(101) surface of α-cristobalite SiO2 with 4.9 Q³ silanols/nm², band of the Si-O stretch of O bonded to Mg and Si (the lower in wavenumber of 2 such; one mode per cell) at the reacting site before the step Mg-O-H* + HfCl4 → Mg-O-HfCl3* + HCl (earlier: MgCp2 binds at O-H and loses Cp as CpH, then H2O replaces the grafted group's Cp with OH, releasing CpH), computational cell 1.6 nm² in area by DFT (PBEsol) (remark: other bonds also changed, which the equation doesn't show) -> mean length of the stretching bonds 1.591 Å